HfRhPt6 (space group P4/mmm, No. 123) by DFT (r2SCAN) => wavelength of the reflectance dip 660 nm, reflectance at the local minimum of the reflection spectrum 58 %
HfZr2Ni4Ge4 (space group Immm, No. 71) by DFT (r2SCAN) => Hf 5d electron count per atom (filled states) 3.2, Hf 5d-band center vs. EF (occupied states) -2.79 eV, Zr 4d electron count per atom (filled states) 3.1, Zr 4d-band center vs. EF (occupied states) -2.88 eV, Ni 3d electron count per atom (filled states) 8.9, Ni 3d-band center vs. EF (occupied states) -2.29 eV
NaLiMoCl6 (space group P-31c, No. 163) by r2SCAN+U shifted to the HSE06 gap => static index of refraction (electronic only) 1.96, ε∞ 3.84, index of refraction at 589 nm 2.06, long-wavelength birefringence 0.011, Δn at 589 nm 0.209, threshold energy for direct absorption of 1 per micrometer 1.55 eV
C13H7Cl2F4Hg2NO2 (space group P21) by r2SCAN+rVV10 => Vzz(N) -2.48 ×10²¹ V/m², asymmetry parameter of the electric field gradient at N 0.03, magnitude of CQ(N) 1.22 MHz, highest pure quadrupole resonance frequency of nitrogen 0.927 MHz
Y2BiAs (space group R-3m) by r2SCAN+rVV10 => mean atoms-in-molecules (AIM) charge on Y 1.76 e, mean atoms-in-molecules (AIM) charge on Bi -1.63 e, mean atoms-in-molecules (AIM) charge on As -1.88 e
La6In2O (space group Fm-3m, No. 225) by DFT (r2SCAN) => La 5d projected DOS at the Fermi level (states/eV per La atom) 0.88, La 4f projected DOS at the Fermi level (states/eV per La atom) 0.11, In 5s projected DOS at the Fermi level (states/eV per In atom) 0.010, In 5p projected DOS at the Fermi level (states/eV per In atom) 0.21, O 2p projected DOS at the Fermi level (states/eV per O atom) 0.099
Ba2CaPt4Bi3 (space group P-4m2, No. 115) by r2SCAN+rVV10 => volume-normalised absorption cross-section of a small spherical particle in water over 400–700 nm 18 μm²/μm³, volume-normalised absorption cross-section of a small spherical particle in water over 700–1350 nm 6.9 μm²/μm³
Ce2Ir3Be (space group R-3m, No. 166), 193Ir Mössbauer spectrum by DFT (r2SCAN) => isomer shift at Ir nuclei with respect to a metallic Ir absorber 1.10 mm/s
Y4Mg5Zr (space group P4/mmm, No. 123) by DFT (r2SCAN) => mean atoms-in-molecules (AIM) charge on Y 1.01 e, mean atoms-in-molecules (AIM) charge on Mg -0.44 e, mean atoms-in-molecules (AIM) charge on Zr -1.67 e
TlIrBr6 (space group C2/m, No. 12), 193Ir Mössbauer spectrum by r2SCAN+rVV10 => isomer shift at Ir nuclei with respect to a metallic Ir absorber -1.64 mm/s
Ca3Fe4P4 (space group I-43m, No. 217) by DFT (r2SCAN) => ratio of bulk modulus to shear modulus 1.39, longitudinal acoustic velocity 5.79 km s⁻¹, transverse elastic wave velocity vt 3.51 km s⁻¹, vm 3.88 km s⁻¹, Debye temperature θD 453 K, κ_min 1.1 W/(m K)
VB2O4 (space group C2/c, No. 15) by r2SCAN+U => magnitude of CQ(B) 0.594 MHz, highest pure quadrupole resonance frequency of boron 0.320 MHz